α-cristobalite SiO₂(101) with 4.9 Q3 silanols (single Si-OH) per nm², reaction O-Si(nPr)(OMe)2* + H2O + H2O → O-Si(nPr)(OH)(OMe)* + MeOH + H2O (co-reactant's ligand exchange; following O-H* + Si(nPr)(OMe)3 → O-Si(nPr)(OMe)2* + MeOH; the grafted Si is bonded to one O of the surface), 1.63 nm² slab cell | ωB97M-V//r2SCAN+rVV10 with a CCSD(T) cluster correction (remark: r2SCAN+rVV10 missed its lab check on barriers) | activation barrier (largest rise from a minimum to a saddle): 1.42 eV | transition-state energy (relative to the separated reactants): 0.31 eV | reverse barrier (largest rise from a minimum to a saddle): 1.21 eV
H-covered Ge(111), reaction GaCl3(g) + H* → GaCl2* + HCl(g) (exchange with a surface group; the two bonds swap partners) at a surface Ge atom, 1.25 nm² cell | ωB97M-V//r2SCAN+rVV10 (remark: not checked against measurements) | activation barrier (from the adsorbed state): 1.40 eV | transition-state energy (relative to the separated reactants): 0.79 eV | reverse barrier (from the adsorbed products): 1.06 eV